Calculated properties

DFT (PBE) gives Pt3Zn3SnSb (Pmm2, orthorhombic) (ε_biax = +0.75% in the (100) plane) an electronic density of states near the Fermi level (within about 0.2 eV) of 0.294 states/eV per atom, an energy relative to the unstrained structure of 0.690 meV/atom and a ⟨σ∥⟩ (tension positive) of 0.833 GPa. DFT (PBE) gives Ag4CuNiSn2 (Pm, monoclinic) (ε_biax = -2.4% in the (001) plane) an electronic density of states near the Fermi level (within about 0.2 eV) of 0.388 states/eV per atom, an energy relative to the unstrained structure of 5.052 meV/atom and a ⟨σ∥⟩ (tension positive) of -1.671 GPa. DFT (PBE) gives CoNi4Cu5 (P-6m2) (-1.5% biaxial strain in the (0001) plane) (remark: doubtful) an electronic density of states near the Fermi level (within about 0.2 eV) of 1.098 states/eV per atom, an energy relative to the unstrained structure of 6.196 meV/atom and a ⟨σ∥⟩ (tension positive) of -6.106 GPa. DFT (PBEsol) predicts that InGaSbBi (R3m) (+1.5% biaxial strain in the (10-10) plane) has an electronic density of states near the Fermi level (within about 0.2 eV) of 0.111 states/eV per atom, an energy relative to the unstrained structure of 3.047 meV/atom and a ⟨σ∥⟩ (tension positive) of 1.012 GPa.